- monoclinic hafnium titanium molybdenum nitride HfTi₄MoN₆ [C2/m, No. 12], neutral N vacancy (next to 2 Hf and 4 Ti), cell size N_atoms = 36: r2SCAN near-Fermi-level density of states (DOS, window half-width ≈ 0.4 eV) 0.405 states/eV per atom